Computed values

InGaZnO<sub>4</sub> (amorphous, quench rate = 3 K/ps), O atom (neighbours Ga at 1.83 Å (which has 3 O), Zn at 1.92 Å (4 O), In at 2.08 Å (5 O); 2.78 Å from the defect) at an O vacancy (charge +1; the missing O was bonded to 2 Ga and 1 Zn; nearest metals Ga at 1.6 Å, Zn at 1.7 Å, Ga at 2.1 Å, Zn at 3.6 Å and Zn at 3.6 Å)
functional: HSE06 on r2SCAN geometries
remark: not checked against measurements; a learned potential made the glass; this form is never the stable one in HSE06
Fermi contact coupling A<sub>iso</sub> of ¹⁷O: -31.8 MHz
¹⁷O hyperfine principal value (smallest in magnitude): -22.8 MHz
intermediate-magnitude principal value of the ¹⁷O hyperfine tensor: -23.0 MHz
¹⁷O hyperfine principal value (largest in magnitude): -49.8 MHz